Mo₂Ag₂CuAl₃ [P4mm] was studied in PBEsol, where its ΔE_f equals 0.1 eV per atom.
Within MACE-MPA-0 (machine-learned potential), CaNb2Se6 [C2/m] is found to have a ΔE_f of -0.8 eV per atom.